Simulation summary

## La2PdSi3 in Fmmm, neutral Pd vacancy, 24-atom cell
HISS results
electronic density of states near the Fermi level (within about 0.4 eV): 0.386 states/eV per atom

## monoclinic BeHg4Te5 in Cm
HSE06 results
computed VBM–CBM gap: 0.50 eV

## ZrPd3Ge2 in Pmc21, Ti substituting for Zr, 1 in 4
r2SCAN results
electronic density of states near the Fermi level (within about 0.4 eV): 0.553 states/eV per atom

## orthorhombic CdHgS2 in Pmc21, Te_{S} (site 2 of 2), 1 out of 16
MS-PBEl results
remark: doubtful: it includes the strain energy of another functional's geometry
substitutional energy: 0.20 eV

## alpha-As2Te3 in C2/m, Y substituting for Te (site 3 of 3), 1 in 18
r2SCAN+rVV10 results
remark: doubtful: it includes the strain energy of another functional's geometry
substitutional energy: -2.18 eV

## hexagonal LaInAl in P-6m2
PBEsol results
elastic-constant Debye temperature T_D: 295.9 K

## monoclinic NaMn3O6 in C2/m, (010) face, 12.6 Å thin film
r2SCAN results
largest on-site spin moment: 3.276 μ_B

## γ-InSe in R3m, Au substituting for In (site 2 of 2), 7.14% Au
r2SCAN+rVV10 results
unit-cell edge length a: 4.051 angstrom
c-axis lattice parameter: 24.77 angstrom
average distance from the impurity site to the 4 nearest atoms: 2.576 angstrom
volume change per atom: -0.345 %

## Zr3O2 in R-3c, (10-11) surface, 13.8 Å film
r2SCAN results
avg. NN distance r_NN: 2.208 angstrom
film thickness t from the outermost nuclear positions: 12.76 angstrom
smallest interatomic separation: 2.092 angstrom

## hexagonal La3RhNi2Sn3 in P-62m, (10-10) face, 6.4 Å thin film
BEEF-vdW results
remark: doubtful: it includes the strain energy of another functional's geometry
surface formation energy: 1.13 J m-2

## monoclinic Sc8As3Se4 in C2/m
r2SCAN+D3(BJ)-ATM results
formation enthalpy: -1.66 eV atom⁻¹

## Sc4RuAg3 in P4/mmm, (110) surface, 11.5 Å film
HSE06 results
electronic density of states near the Fermi level (within about 0.2 eV): 0.579 states/eV per atom

## trigonal Ca9Sn3O2 in P-3m1, V_{O}⁰, 28-atom cell, chemical potentials of the pure elements
SOGGA11 results
remark: doubtful: it includes the strain energy of another functional's geometry
ΔE_f: 5.67 eV

## orthorhombic NbAu2 in Cmcm, (001) face, 4.8 Å thin film
HSE06 results
electronic density of states near the Fermi level (within about 0.2 eV): 0.309 states/eV per atom

## orthorhombic TiTaRu2 in Cmmm
r2SCAN results
electronic density of states near the Fermi level (within about 0.4 eV): 0.956 states/eV per atom

## trigonal neptunium trihydride in P-3m1, La_{Np}, 1 out of 12
r2SCAN results
remark: doubtful: it includes the strain energy of another functional's geometry
substitutional energy: -0.73 eV

## orthorhombic scandium sesquiselenide in Fddd, (001) face, 22.8 Å thin film
r2SCAN results
E_vac − E_VBM: 5.45 eV

## monoclinic antimony sulphoiodide in C2/m
r2SCAN+D3(BJ) results
unit-cell edge length a: 12.69 angstrom
b-axis length: 4.074 angstrom
c-axis lattice parameter: 8.913 angstrom

## orthorhombic AuBiOS in Cmme, Sn_{Bi}, 1 out of 8
r2SCAN results
unit-cell edge length a: 5.692 angstrom
b-axis length: 5.619 angstrom
c-axis lattice parameter: 9.259 angstrom
average distance from the impurity site to the 4 nearest atoms: 2.366 angstrom
volume change per atom: 0.363 %

## FeIr6Pt in P4/mmm, neutral Ir vacancy (next to 8 Ir and 4 Pt), 32-atom cell
rMS-RPBEl results
electronic density of states near the Fermi level (within about 0.4 eV): 1.078 states/eV per atom
spin polarisation near the Fermi level: 12.52 %
net spin magnetisation per cell: 11.41 μ_B
largest on-site spin moment: 2.939 μ_B

## rhombohedral In5Ga2As7 in R3m, V_{Ga}⁰ (site 2 of 2), 42-atom cell, chemical potentials of the pure elements
LDA results
remark: doubtful: it includes the strain energy of another functional's geometry
ΔE_f: 3.42 eV

## PtNi2Te3Se2S in P1
rev-vdW-DF2 results
V/N: 20.5 Å^3/atom

## triclinic Al2SnIBr5 in P1
Hartree-Fock results
remark: doubtful: it includes the strain energy of another functional's geometry
excess enthalpy over a mechanical mixture of R3 Al2SnI6 and R3 Al2SnBr6: -4.318 meV/atom

## rhombohedral La3RuIn in R3c, Pb_{In}, 1 out of 6
LDA results
remark: doubtful: it includes the strain energy of another functional's geometry
substitutional energy: -0.38 eV